First-principles data

InGaZnO4 in a low-density amorphous state at 5.53 g/cm³, Zn atom (neighbours O at 1.94 and 2.02 Å; H at 1.58 Å; nearest metal Ga at 2.72 Å; 1.58 Å from the defect) at an O vacancy with one H 2.3 Å away (charge 0; as H on metal; the missing O was bonded to 1 Ga and 2 Zn; the metals nearest to the vacant site are Ga at 1.6 Å, Zn at 2.0 Å, Zn at 2.7 Å, Ga at 3.0 Å and Ga at 3.7 Å) by HSE06 on r2SCAN geometries (remark: a learned potential made the glass; the structure isn't a minimum in HSE06; it may ionize in a larger cell; this form is never the stable one in HSE06) => N_s↑ − N_s↓ in the atom's PAW sphere -0.001 electrons, p component of the local spin magnetization in the PAW sphere 0.044 electrons, on-site d spin population (PAW sphere) 0.022 electrons
1T-HfS2 (P-3m1), Bi on S's site by r2SCAN+rVV10 => net atomic charge of Bi from Bader analysis, defect charge state +5 1.43 e, net atomic charge of Bi from Bader analysis, defect charge state +4 1.17 e, net atomic charge of Bi from Bader analysis, defect charge state +3 0.85 e, net atomic charge of Bi from Bader analysis, defect charge state +1 -0.03 e, net atomic charge of Bi from Bader analysis, defect charge state 0 -0.37 e, net atomic charge of Bi from Bader analysis, defect charge state -1 -0.69 e
amorphous indium gallium zinc oxide with an atomic ratio of In:Ga:Zn = 1:2:1, O atom (bonded to 2 Ga and 1 Zn; 3.09 Å from the defect) at an O vacancy (charge +2; the missing O was bonded to 1 In and 2 Zn; nearest metals Zn at 2.0 Å, In at 2.0 Å, Zn at 2.1 Å, Ga at 3.5 Å and In at 3.7 Å) by LAK on r2SCAN geometries (remark: such values missed their lab check; a learned potential made the glass; includes a lasting rearrangement of the glass) => ¹⁷O quadrupolar coupling constant C_Q 5.80 MHz
breakdown of SiCl(CH3)3 already adsorbed on tungsten (110) into SiCl(CH3)2* and CH3* by harmonic transition-state theory on RPBE//rev-vdW-DF2 (remark: the path may rise further; a lower path, on which other bonds change too, may exist; only an estimate, as no saddle converged; further bonds break past the saddle; the reactant is unbound in this method, so this means little) => log10(k_f/s⁻¹) at 200 °C 0.6, log10(k_f/s⁻¹) at 300 °C 2.5, log10(k_f/s⁻¹) at 400 °C 3.9
La-P co-doped m-HfO2 (P21/c), 3.12 cat% La and 3.12 cat% P, zero pressure, one Hf30LaPO64 SQS by r²SCAN (remark: not checked against measurements) => smallest pseudocubic lattice constant 5.142 Å, middle pseudocubic lattice parameter 5.168 Å, longest edge of the pseudocubic cell 5.374 Å
the reaction HCl* → Cl* + H* on Ru/Si-terminated CsCl-type RuSi(110) precovered with 3.1 Cl per nm², 0.97 nm² cell by rev-vdW-DF2 (remark: this method missed its lab check on clean surfaces' barriers) => reverse reaction barrier with respect to separately adsorbed products 0.99 eV, transition-state destabilization relative to the clean surface, both energies referenced to the gas (positive = less stable) 0.00 eV
ZnF2(110), ligand transfer F* + SiCl2(CH3)2 → Cl* + SiFCl(CH3)2, which hands Cl to a top Zn atom (originally bonded to 5 F), 1.65 nm² cell by r2SCAN+rVV10 (remark: not checked against measurements) => most strongly bound state energy found, relative to the isolated reactants -1.99 eV, energy change from the most tightly bound state found to the separated products 1.27 eV
AlN, complex formed by Ge on the Al site and a vacant Al site, charge +1, spin 3/2, about Cs symmetry, nucleus: Ge with 4 N at 1.81 to 1.89 Å, part of the defect, 3.75 Å from the atom with the most spin by DD-PBE0 on HSE06 geometries (remark: the isotropic part lacks core polarization) => ⁷³Ge isotropic HF parameter a 1.27 MHz, b(⁷³Ge) (hyperfine tensor with A∥ = a + 2b) -0.03 MHz
amorphous indium gallium zinc oxide with an atomic ratio of In:Ga:Zn = 1:3:6, O atom (bonded to 2 Ga and 2 Zn; 2.83 Å from the defect) at interstitial H (charge -1; as H on metal; nearest metals Zn at 1.7 Å, Ga at 1.9 Å, Zn at 2.1 Å, Ga at 2.4 Å and Zn at 2.9 Å) by HSE06 on r2SCAN geometries (remark: such values missed their lab check; a learned potential made the glass; usually not the lowest form at this charge) => ¹⁷O quadrupolar coupling constant C_Q -3.78 MHz
hydroxylated α-Al2O3(0001), with 15.3 bridging OH per nm², reaction O-H* + O-W(NtBu)2(NMe2)* → (O)2W(NtBu)2* + HNMe2 (later ligand exchange; following O-H* + W(NtBu)2(NMe2)2 → O-W(NtBu)2(NMe2)* + HNMe2; the grafted W is bonded to one O and two OH of the surface), periodic cell with a 1.37 nm² cross section by rev-vdW-DF2//r2SCAN+rVV10 (remark: r2SCAN+rVV10 missed its lab check on barriers; other bonds change too; the path ends above the lowest product, and the step's own rise may be far lower) => overall energy barrier including desorption (largest rise from any state to a subsequent one) 1.65 eV
cubic Ni3Al (Pm-3m), N interstitial migration by PBEsol + harmonic transition-state theory on rescaled r2SCAN geometries and vibrations (remark: not checked against measurements; run without spin, though r2SCAN would give the crystal moments) => log10 of the diffusion coefficient in m²/s at 100 °C -38.7, log10 of the diffusion coefficient in m²/s at 400 °C -23.7, log10 of the diffusion coefficient in m²/s at 800 °C -16.8, Arrhenius activation energy E_a of diffusion at 400 °C 2.49 eV, log₁₀[D₀/(m² s⁻¹)] at 400 °C -5.1
silicon (100) (clean p(2×2) buckled-dimer starting surface, added fluorine coverage 13.5 nm⁻²), one impact of a neutral 25 eV Kr atom, θ = 0°, aim point 0.1 Å from the topmost Si atom, impact parameters 1.30 Å to F at 0.8 Å above the top and 1.50 Å to F at 0.6 Å above the top, T = 0 K, at peak force on the projectile by r2SCAN molecular dynamics (remark: the slab is thin for this impact; one trajectory, not a mean) => projectile depth coordinate measured from the host's highest atom (positive into the solid) -1.58 Å
amorphous indium gallium zinc oxide with an atomic ratio of In:Ga:Zn = 3:1:1, In atom (neighbours O at 2.02, 2.08, 2.14 and 2.27 Å; nearest metal In at 3.11 Å; 3.53 Å from the defect) at an O vacancy (charge +2; the missing O was bonded to 2 In and 2 Zn; nearest metals In at 2.0 Å, In at 2.2 Å, Zn at 2.6 Å, Zn at 2.9 Å and Zn at 3.1 Å) by HSE06 ΔSCF on r2SCAN geometries (remark: not checked against measurements; a learned potential made the glass; includes a lasting rearrangement of the glass; without the cell's charged background, about 0.2 eV higher per unit of positive charge) => In 3d chemical shift in binding energy, referenced to the average of all In sites in the defect-free film 1.04 eV
amorphous In-Ga oxide (In:Ga = 3:1), O atom (bonded to 2 In and 1 Ga at 1.86 to 2.20 Å), defect-free, quenched sample 7 by r²SCAN (remark: such values missed their lab check; a learned potential made the glass) => ¹⁷O quadrupolar coupling constant C_Q 5.47 MHz, EFG asymmetry parameter η 0.39
monoclinic Ga2O3, complex formed by Ca on the Ga site and a vacant O site, charge 0, spin 1/2, on the O site with 3 Ga at a mean 1.91 Å and the Ga site with 6 O at a mean 2.00 Å, about C1 symmetry, nucleus: Ca with 5 O at 2.14 to 2.31 Å, part of the defect, 3.21 Å from the atom with the most spin by HSE (remark: this charge is never the stable one; the isotropic part lacks core polarization) => Ca-43 hyperfine principal value with the smallest modulus -24.4 MHz, Ca-43 hyperfine principal value with the intermediate modulus -24.4 MHz, ⁴³Ca principal hyperfine constant A_3 (largest in magnitude) -33.6 MHz
substitutional Ru on Si sites at the (113) twin boundary of C54-TiSi2, one solute per 0.72 nm² of boundary, lattice parameters ordered a < b < c by GGA-PBEsol (remark: not checked against measurements; the fracture surfaces are metastable) => ΔW_sep per solute atom (Rice-Wang), solute at the most stable site of either fracture surface, negative for embrittlement 0.30 eV